{"compound": "NbSi2", "space_group": "P6222", "system": "substitutional Na impurity at the Nb site (Na_Nb)", "method": "r2SCAN", "remark": "not checked against measurements", "dissolution energy of Na with elemental bulk Na and Nb as reference states [eV]": 4.26}
{"compound": "fluorinated α-Al2O3(0001), with 15.3 bridging F per nm², after adsorbing 4.4 HF per nm²", "system": "1.37 nm² cell", "method": "r2SCAN+rVV10", "remark": "a rebuilt layer, which a real surface needn't reach; from a provisional projection", "initial-state average ICOHP of the back bonds to O left unbroken, for surface Al that gains 1 added F neighbors [eV]": -4.61, "final-state average ICOHP of the unbroken back bonds to O of surface Al atoms having 1 added F neighbours [eV]": -4.75}
{"compound": "diamond-cubic Ge", "space_group": "Fd-3m", "system": "S on Ge's site, charge +2, no free-carrier scattering, 1e20 defects/cm³", "method": "PBEsol (partly with r2SCAN force constants) + T-matrix and Boltzmann transport", "remark": "the same calculation in r2SCAN missed its lab check on dopants that give free carriers; from a small supercell, whose images affect the defect strongly; the host's gap nearly or wholly closes in this functional; the force constants are rough; sensitive to a small gap between the defect's levels", "decrease in the lattice contribution to the thermal conductivity at 300 K [%]": 20, "thermal resistivity increment ΔW (300 K) [m K/kW]": 5.2}
{"compound": "gallium zinc oxide (amorphous, 1 Ga per 1 Zn)", "system": "Zn atom (bonded to 4 O; 3.11 Å from the defect) at an O vacancy with one H 3.9 Å away (charge -1; as H on metal; the missing O was bonded to 3 Ga; the metals nearest to the vacant site are Ga at 1.3 Å, Ga at 1.5 Å, Zn at 1.8 Å, Zn at 3.2 Å and Zn at 3.3 Å)", "method": "HSE06 on r2SCAN geometries", "remark": "such values missed their lab check; a learned potential made the glass; metals trap two of the electrons", "⁶⁷Zn quadrupolar coupling constant C_Q [MHz]": 20.8}
{"compound": "HfZrO4", "space_group": "Pc", "system": "Ga on Hf's site next to Si on Hf's site, polar orthorhombic phase, Hf and Zr in alternate (001) planes, charge 0, spin 1/2, about C1 symmetry, nucleus: Si with 6 O at 1.74 to 1.91 Å, part of the defect, 1.74 Å from the atom with the most spin", "method": "PBEsol on HSE06 geometries", "remark": "a lower, rearranged state exists; the isotropic part lacks core polarization", "²⁹Si Fermi contact term [MHz]": 27.7, "anisotropic part b of the silicon-29 hyperfine interaction (where A∥ = a + 2b) [MHz]": -0.76}
{"compound": "hydroxylated m-HfO2(001) with 7.6 bridging OH/nm²", "system": "band of the bend of OH bonded to two Hf (the 3rd highest in wavenumber of 5 such; 3 modes per cell) at the reacting site before the step O-H* + HfCl4 → O-HfCl3* + HCl, slab model with a cell area of 1.1 nm²", "method": "r2SCAN+rVV10", "remark": "less sure, as it couples to atoms that were held", "contribution of the assigned motion to the band [%]": 75}
{"compound": "reactant complex (RC) of the protolysis HfCl2F2(g) + HF(g) → HfClF3(g) + HCl(g)", "system": "S = 0", "method": "ωB97X-D3(BJ)", "S − ΣS(free reactants) at 298 K, 1 bar [J/(mol K)]": -119.2, "Σq_Hirshfeld (atoms of reactant 1) [e]": -0.14}
{"compound": "the reaction Ru(cymene)(chd)* → Ru(cyclo[C(CH(CH2)(CH3))CHCHC(CH3)CHCH])(chd)* + H* on Ru(10-15) precovered with 5.9 NH per nm²", "system": "1.69 nm² cell, chd: 1,3-cyclohexadiene, cymene: p-cymene", "method": "rev-vdW-DF2", "remark": "this method missed its lab check on clean surfaces' barriers; the layer rearranges into a higher form than its reference, and a lower one may exist; the search may have missed a lower arrangement of the layer; a lower path, on which other bonds change too, may exist", "transition-state energy referenced to the vapor-phase reactant [eV]": -1.41, "change in transition-state energy from the clean surface, with both energies relative to the gas [eV]": 3.56}
{"compound": "bare Pt(111)", "system": "reaction N2H4 → NHNH2* + H* (dissociative adsorption), 1.07 nm² cell", "method": "r2SCAN+rVV10", "remark": "its electronic state is in doubt", "transition-state Bader charge of the reacting N atom [e]": -0.61, "transition-state Bader charge of the reacting H atom [e]": 0.21}
{"compound": "bare wurtzite ZnO(10-10)", "system": "ordered monolayer of the phosphonic acid C12H24F3O3P (R-PO(OH)2 → RPO3H* + H*, R = 12,12,12-trifluorododecyl, H* on a surface anion), 2-molecule cell, 3.98 molecules/nm²", "method": "rev-vdW-DF2", "remark": "not checked against measurements; protons moved, so the layer isn't quite the equation's product", "ΔE_rxn per molecule (vs uncoated surface + gas, negative if favourable) [eV]": -3.81, "ΔE_rxn per unit area (vs uncoated surface + gas, negative if exothermic) [eV/nm²]": -15.1}
{"compound": "gallium zinc oxide (amorphous, 2 Ga per 1 Zn)", "system": "Ga atom (bonded to 4 O; 3.83 Å from the defect) at an O vacancy holding two H (charge +2; as one H on metal and a hydroxyl; the missing O was bonded to 2 Ga and 1 Zn; nearest metals Ga at 1.8 Å, Ga at 1.9 Å, Zn at 3.2 Å, Ga at 3.4 Å and Ga at 3.5 Å)", "method": "r2SCAN", "remark": "such values missed their lab check; a learned potential made the glass", "⁷¹Ga NMR quadrupolar coupling parameter C_Q [MHz]": 19.7, "η (EFG)": 0.14}
{"compound": "Mo(CH2CHCHCH2)3* + O* → Mo(CH2CHCHCH2)2(CH2CHCCH2)* + OH* over Mo(110) at an O precoverage of 9.1 per nm²", "system": "periodic surface cell of 1.75 square nanometres", "method": "harmonic transition-state theory on r2SCAN+rVV10//rev-vdW-DF2", "remark": "the same calculation in rev-vdW-DF2 missed its lab check on clean surfaces' barriers; may be too fast, as any rise to the separated fragments isn't counted", "log10 of the forward rate coefficient in s⁻¹ per surface site at 200 °C, for unit coverages of the reactants": -1.2, "log10 of the forward rate coefficient in s⁻¹ per surface site at 300 °C, for unit coverages of the reactants": 1.6, "log10 of the forward rate coefficient in s⁻¹ per surface site at 400 °C, for unit coverages of the reactants": 3.7}
{"compound": "amorphous Ta2O5 with 4.7 OH per nm²", "system": "O atom (bonded to C, and to Ta of the surface) of intact adsorbed acetic acid, coverage 0.79 per nm²", "method": "r2SCAN ΔSCF on r2SCAN+rVV10 geometries", "remark": "its lab check passed, but had no case like this; one small patch, and a learned potential made the glass; the surface is metastable, as it has a lower form; at best metastable, as a reacted form is lower", "O 1s core-level binding energy (CLBE, from the surface's pre-adsorption vacuum level, aligned to one measured peak) [eV]": 537.39, "O 1s core-level shift with respect to the substrate line [eV]": 2.16, "initial-state term of ΔE_B(O 1s) relative to the substrate line [eV]": 0.83, "final-state component of the O 1s CLS (referenced to the substrate line) [eV]": 1.33}
{"compound": "Ta5N6", "space_group": "P63/mcm", "system": "C hopping between interstitial positions, direction of highest diffusivity, parallel to the (001) plane, at equilibrium C replaces one N and pushes it off its site", "method": "r2SCAN+rVV10 + harmonic transition-state theory on rescaled r2SCAN geometries and vibrations", "remark": "not checked against measurements; the real crystal is probably full of vacancies, unlike this ideal one; most of the impurity would be trapped at vacancies, so a measured diffusivity would be lower", "log10 of the diffusion coefficient in m²/s at 100 °C": -48.7, "log10 of the diffusion coefficient in m²/s at 400 °C": -29.4, "log10 of the diffusion coefficient in m²/s at 800 °C": -20.4, "apparent activation energy of the diffusion coefficient at 400 °C [eV]": 3.22, "log10 of the diffusion pre-exponential factor D_0 (m²/s) at 400 °C": -5.2}
{"compound": "alpha-quartz SiO2", "system": "Sn-Ga pair (Sn_Si–Ga_Si), most favourable atomic arrangement for each defect charge", "method": "DD-r2SCAN", "remark": "the supercell may bias an open shell's anisotropy; not checked against measurements", "slope of the defect formation energy versus biaxial strain in the (001) plane (tensile positive) for charge state 0 [meV/%]": -89, "strain derivative of the defect formation energy for uniaxial stress along [100] (tensile strain positive), charge state 0, minimum over defect orientations [meV/%]": -63, "highest slope of formation energy vs. tensile strain among defect orientations, uniaxial stress along [100], charge 0 [meV/%]": -19}
{"compound": "gas-phase dissociation MgCp(CF3) → Mg(CF3) + Cp", "method": "r2SCAN-D4//ωB97X-D3(BJ)", "remark": "not checked against measurements", "bond dissociation energy D_0 [eV]": 3.48}